First-principles data

- C12H10Ho2O16 (space group P-1): r²SCAN+rVV10 electron mass (at 7° from [10−1]) 3.0 m_e, electron mass (at 18° from [101]) 8.5 m_e, electron mass (at 7° from the normal to the ac plane) 21 m_e
- CsFeNpS$_{3}$ (space group #63): r²SCAN+rVV10 sizes of spin moments (with spin-orbit coupling, Fe) 3.14 μB, sizes of spin moments (with spin-orbit coupling, Np) 3.21 μB, net spin moment (with spin-orbit coupling) 0.12 μB per formula unit
- CaMg$_{5}$Ag$_{2}$ (space group #71): DFT-r2SCAN permittivity at 633 nm (ε1) -18, permittivity at 633 nm (ε2) 10
- Mg6Zn6In (space group Immm): DFT-r2SCAN reflectance (450 nm) 87 %, reflectance (550 nm) 86 %, reflectance (633 nm) 87 %, reflectance (650 nm) 87 %
- Sr2Rh3Bi4 (space group Fmmm): r²SCAN+rVV10 magnetisation 0.036 T, spin polarisation at Fermi level 35 %
- La$_{4}$Cu$_{3}$Sb$_{8}$ (space group #115): r²SCAN+rVV10 interband ε2 (0.5 eV) 31, interband ε2 (0.75 eV) 23, interband ε2 (1 eV) 17, interband ε2 (1.25 eV) 12, interband ε2 (1.5 eV) 9.5, interband ε2 (2 eV) 12
- ordered Mg$_{0.5}$Zn$_{0.5}$Ag$_{3}$ (space group #123): DFT-r2SCAN electrons per atom (filled shells, Ag 4d) 9.9, band centre from the Fermi level (filled shells, Ag 4d) -5.09 eV, electrons per atom (filled shells, Zn 3d) 10, band centre from the Fermi level (filled shells, Zn 3d) -7.68 eV
- Ag$_{9}$Zn$_{2}$Sn (space group #123): DFT-r2SCAN mean Bader charge (Ag) -0.10 e, mean Bader charge (Zn) 0.33 e, mean Bader charge (Sn) 0.26 e
- Pd2PtAl (space group I4/mcm): DFT-r2SCAN (remark: metallic, and in good metals electrons carry most of the heat) bulk over shear modulus 3.37, longitudinal sound speed 4.72 km/s, transverse sound speed 2.17 km/s, mean sound speed 2.45 km/s, Debye temperature 299 K, minimum lattice thermal conductivity 0.85 W/(m K)
- La$_{2}$Ir$_{4}$GaSn$_{3}$ (space group #115), 193Ir Mössbauer parameters: DFT-r2SCAN mean isomer shift against Ir metal -0.13 mm/s
- ordered Hg$_{0.5}$Cd$_{0.5}$Se (space group #8): r²SCAN+rVV10 bulk modulus 53 GPa
- TaMnSi2 (space group Immm): DFT-r2SCAN elastic constant (C11) 398 GPa, elastic constant (C12) 124 GPa, elastic constant (C13) 70.2 GPa, elastic constant (C22) 396 GPa, elastic constant (C23) 113 GPa, elastic constant (C33) 362 GPa
- CrFe5Ir6 (space group Immm): DFT-r2SCAN nearest neighbours (Fe–Ir) 2.59 Å, nearest neighbours (Cr–Ir) 2.63 Å
- VMnGa (space group #194): DFT-r2SCAN unscreened plasma energy of free electrons 4.08 eV, least unscreened plasma energy over polarisations 3.51 eV, lowest plasmon 17.51 eV, sunlight absorbed by an opaque piece 47 %, daylight through a 10 nm film 22 %, width of hyperbolic range 0.00 eV
- YPdPtAl (space group #186): DFT-r2SCAN mean Bader basin volume (Y) 14.6 Å³, mean Bader basin volume (Pd) 23.2 Å³, mean Bader basin volume (Pt) 28.2 Å³, mean Bader basin volume (Al) 8.7 Å³
- Cs$_{2}$SbBr$_{5}$Cl (space group #107): r²SCAN+rVV10 nearest neighbours (Sb–Cl) 2.53 Å, nearest neighbours (Sb–Br) 2.69 Å, nearest neighbours (Cs–Br) 3.78 Å
- La$_{2}$In$_{2}$Ga (space group #12): DFT-r2SCAN resistivity times mean free path along worst axis 42.8 ×10⁻¹⁶ Ω m²
- MgAgAu$_{4}$ (space group #12): DFT-r2SCAN shear modulus 26.9 GPa, Young's modulus 75.3 GPa, Poisson ratio 0.40, density 14.6 g/cm³, hydrostatic bulk modulus 125 GPa, universal anisotropy index 1.1
- Mn$_{3}$Fe$_{2}$V(PO$_{4}$)$_{6}$ (space group #1): r²SCAN+U magnetisation 0.54 T
- Cu$_{3}$AmS$_{3}$ (space group #162): DFT-r2SCAN magnetisation 0.55 T, spin polarisation at Fermi level 100 %
- GdIr4B4 (space group P42/n): DFT-r2SCAN electrons per atom (filled shells, Gd 5d) 1.9, band centre from the Fermi level (filled shells, Gd 5d) -3.53 eV, electrons per atom (filled shells, Gd 4f) 7.1, band centre from the Fermi level (filled shells, Gd 4f) -5.54 eV, electrons per atom (filled shells, Ir 5d) 7.8, band centre from the Fermi level (filled shells, Ir 5d) -4.10 eV
- BiMnFeAmO$_{6}$ (space group #4): r²SCAN+U shifted to the HSE06 gap refractive index at 589 nm (at 28° from c) 2.89, refractive index at 589 nm (at 29° from a) 2.94, refractive index at 589 nm (along b) 3.03
- K2BaBr6 (space group P-1): r²SCAN+rVV10 distance to the next valence band 0.11 eV
- Ca$_{2}$Au$_{3}$Ga (space group #69): DFT-r2SCAN calculated band gap with spin-orbit coupling 0.00 eV